Simulation summary

[DFT-r2SCAN] NiMn3N4 (nickel manganese nitride) (space group No. 221), (100) surface plane: E_surf = 0.98 J/m²
[r²SCAN+rVV10] SrAs (space group P-62m), (10-12) surface: E_surf = 0.87 J/m²